{"compound": "ordered Mg0.25Zn0.75S", "space_group": "#156", "system": "(11-20) face, 5.7-Å-thick slab", "method": "HSE06@PBE", "CBM depth below vacuum [eV]": 3.0}
{"compound": "NaGaSe2", "space_group": "I4/mcm", "system": "(101) surface, 9.9 Å film", "method": "optB88-vdW", "CBM depth below vacuum [eV]": 3.4}
{"compound": "GeSb2SeTe3", "space_group": "#160", "system": "isolated sheet, 1 layer thick", "method": "r2SCAN+rVV10", "remark": "doubtful", "CBM depth below vacuum [eV]": 4.9}
{"compound": "vacancy-ordered double perovskite cesium hexachlorostannate(IV)", "space_group": "#225", "system": "(110) face, 11.0-Å-thick slab", "method": "vdW-DF-cx", "CBM depth below vacuum [eV]": 4.4}
{"compound": "zirconium pentatelluride", "space_group": "#63", "system": "isolated sheet, 2-layer", "method": "PBEsol", "remark": "doubtful: the k-points may have missed a band edge, or a crossing of bands", "CBM depth below vacuum [eV]": 4.5}
{"compound": "HfPtS4", "system": "isolated sheet", "method": "HSE06", "CBM depth below vacuum [eV]": 4.9}
{"compound": "AlBN2", "space_group": "P3m1", "system": "(11-20) surface, 4.3 Å film", "method": "WC", "CBM depth below vacuum [eV]": 3.1}
{"compound": "Cu2InGaO4", "space_group": "P-3m1", "system": "(11-20) surface, 6.3 Å film", "method": "PBEsol", "CBM depth below vacuum [eV]": 4.4}
{"compound": "Sr2PdO3", "system": "(001) film, about 13 Å thick", "method": "rev-vdW-DF2", "CBM depth below vacuum [eV]": 2.8}
{"compound": "Ga3Al2P5", "space_group": "R3m", "system": "(11-20) surface, 5.8 Å film", "method": "HSE06+D3(BJ)", "CBM depth below vacuum [eV]": 4.8}
{"compound": "Pb4SnSe5", "space_group": "I4/mmm", "system": "(100) surface, 4.3 Å film", "method": "vdW-DF-cx", "CBM depth below vacuum [eV]": 3.3}
{"compound": "lautite (CuAsS)", "system": "(100) face, 5.6-Å-thick slab", "method": "LDA", "CBM depth below vacuum [eV]": 4.4}
{"compound": "SnGeTe2", "space_group": "Cm", "system": "(010) surface, 4.3 Å film", "method": "PBEsol", "CBM depth below vacuum [eV]": 3.9}
{"compound": "orthorhombic silver(I) sulfate", "space_group": "#70", "system": "(001) face, 15.3-Å-thick slab", "method": "LDA", "CBM depth below vacuum [eV]": 5.2}
{"compound": "molybdenum(IV) sulfide", "system": "isolated sheet, -2.4% in-plane biaxial strain", "method": "PBEsol", "CBM depth below vacuum [eV]": 4.1}
{"compound": "ordered Sc0.6Ga0.4N", "space_group": "#139", "system": "(110) face, 8.8-Å-thick slab", "method": "LDA", "CBM depth below vacuum [eV]": 3.6}